According to r²SCAN+rVV10, orthorhombic V2O5(011) surface (space group Pnma) (outermost layer O, subsurface V, from the bulk band edges) has an ionization potential of 9.33 eV.
According to r2SCAN, monoclinic BaRuO4(001) surface (space group P2_1/c) (outermost layer half a layer of O, subsurface Ba, from the bulk band edges) has an electron affinity of 4.29 eV.
According to DD-RSH-CAM, a vacant selenium site in tetragonal BiAl2Se4 (space group P4/nnc) has a transition level above valence band (+2/0) of 1.76 eV, a transition level below conduction band (+2/0) of 1.54 eV, a transition level above valence band (0/-2) of 1.94 eV, a transition level below conduction band (0/-2) of 1.36 eV, a transition level above valence band (-2/-3) of 2.65 eV and a transition level below conduction band (-2/-3) of 0.65 eV.
According to HSE06, a hydrogen interstitial in alpha-quartz SiO2 (space group P3_221) has a metastable transition level above valence band (+1/0) of 5.57 eV, a metastable transition level below conduction band (+1/0) of 2.21 eV, a metastable transition level above valence band (0/-1) of 4.68 eV and a metastable transition level below conduction band (0/-1) of 3.11 eV.
At the DD-RSH-CAM level, a sodium self-interstitial in hexagonal Na3As (space group P6_3/mmc) shows a transition level above valence band (+1/0) of 1.07 eV and a transition level below conduction band (+1/0) of 0.00 eV.
At the r2SCAN level, the (20-1) surface of WMo3 (space group C2/m) (ending in Mo over Mo, W, Mo, Mo, Mo, Mo, W and W) shows a tensile surface stress averaged over directions of 2.5 N/m.
At the r²SCAN+rVV10 with HSE06 band edges level, substitutional fluorine on the tellurium site in sulvanite-type Cu3VTe4 (space group P-43m) shows a zero phonon line (electron capture at charge +1) of 0.74 eV, a relaxation energy (electron capture at charge +1) of 0.06 eV, an emission peak if radiative (electron capture at charge +1) of 0.67 eV and an emission width at 300 K (electron capture at charge +1) of 0.13 eV.
At the r²SCAN with HSE06 band edges level, substitutional lithium on the strontium site in rhombohedral Ba6SrZr(BO3)6 (space group R-3) (Δμ at the growth limit of lowest defect ΔHf) (remark: further charges may be stable) shows a formation energy with Fermi level in mid gap of 0.66 eV.
At the r²SCAN+rVV10 level, the (010) surface of C8H7CoN3O2S2 (space group P-1) (ending in H (out of HN) over H, S, half a plane of C, H (out of CH2), CHO (out of C3HO), 2 C (out of C3HO), N, CH (out of CH2), half a plane of C, H, N (out of HN) and CS, from the bulk band edges) shows an ionization potential of 5.54 eV.
At the r²SCAN with HSE06 band edges level, substitutional indium on the cadmium site in rhombohedral CdGa4As4S (space group R3m) (Δμ at the growth limit of lowest defect ΔHf) shows a formation energy with Fermi level at valence band top (charge +1) of -0.50 eV, a formation energy with Fermi level at valence band top (charge 0) of 0.73 eV and a formation energy with Fermi level at valence band top (charge -1) of 2.56 eV.
At the r2SCAN level, orthorhombic LaPt(110) surface (space group Cmcm) (outermost layer Pt, subsurface La) shows a work function of 3.57 eV.
According to HSE06, the carbon-silicon pair (C_Al–Si_Al) in corundum (Al2O3) (remark: shallow levels aren't counted) has a highest stable charge of 3 e.
At the r2SCAN level, cubic AuGa2(110) surface (space group Fm-3m) (outermost layer half a layer of AuGa2, subsurface AuGa2) shows a tensile surface stress averaged over directions of 0.7 N/m.
At the r2SCAN level, the (100) surface of Al2TiO5 (space group Cmc21) (ending in Al2TiO5 over Al2TiO5) shows an outer atoms move out from slab middle (Al) of -0.15 Å and an outer atoms move out from slab middle (Ti) of -0.03 Å.
At the HSE06 level, an oxygen antisite on the nitrogen site in monoclinic Hf3O3N2 (space group Cm) (Wyckoff position 2a (0.16, 0, 0.51)) (remark: further charges may be stable) shows a transition level above valence band (+1/0) of 4.38 eV and a transition level below conduction band (+1/0) of 0.05 eV.
At the r2SCAN level, tetragonal CaLaSn(101) surface (space group I4/mmm) (outermost layer La, subsurface Sn) shows a work function of 2.37 eV.
According to r²SCAN+rVV10, monoclinic RbTlZrS3 (space group P2_1/m) has an energy of formation of -1.46 eV per atom.
At the r²SCAN+rVV10 with HSE06 band edges level, substitutional lithium on the magnesium site in monoclinic Mg2CdSe3 (space group Cc) (Wyckoff 4a (0, 0.08, 0), at the chemical potential limit that most favors the defect) shows a formation energy with Fermi level in mid gap of 0.37 eV.
According to r²SCAN with HSE06 band edges, a vacant oxygen site in orthorhombic Ba2SiO4 (on the 4c site with fractional coordinates (0.49, 0.25, 0.58)) (remark: further charges may be stable; From another starting structure this defect rearranged the whole cell, so a lower form exists, its energies are upper limits, and its levels may be wrong) has a zero phonon line (hole capture at charge 0) of 3.26 eV, a relaxation energy (hole capture at charge 0) of 1.22 eV, a mean phonon energy (hole capture at charge 0) of 64 meV, a lower bound on the Huang Rhys factor (hole capture at charge 0) of 19.0, a classical barrier to nonradiative capture (hole capture at charge 0) of 0.85 eV and an emission peak if radiative (hole capture at charge 0) of 2.04 eV.
According to r2SCAN, a random alloy of Gd3Bi0.5Sb0.5O3 (space group C2/m) has a mean sizes of spin moments in atomic spheres (Gd) of 6.84 μB.
According to r²SCAN with HSE06 band edges, substitutional chlorine on the oxygen site in monoclinic Ca2V2O7 (space group C2/m) (on the 2c site with fractional coordinates (0, 0, 0.5)) (remark: further charges may be stable) has a unpaired electrons (charge +1) of 0.00 and a unpaired electrons (charge 0) of 1.
According to r2SCAN, V migration by the interstitial mechanism in HfO2 (space group Pca21) (polar orthorhombic, charge +5) has a migration barrier (along [0 0 1]) of 2.07 eV, a upper bound on the migration barrier (within the (0 1 0) plane) of 2.58 eV and a upper bound on the migration barrier (in all three dimensions) of 2.81 eV.
At the r2SCAN level, tetragonal ScRh2Si2(001) surface (space group I4/mmm) (outermost layer Sc, subsurface Si and, on the other side, outermost layer Si, subsurface 2 Rh) shows a mean surface energy of 1.63 J/m² and a mean tensile surface stress averaged over directions of -0.4 N/m.
According to r²SCAN+rVV10, the (110) surface of CsP7 (space group Pbcm) (ending in P over 3 P (out of 7 P), half a plane of P, 2 P, 2 P, half a plane of P, 4 P (out of 7 P) and 2 Cs) has an outer atoms move out from slab middle (P) of -0.27 Å.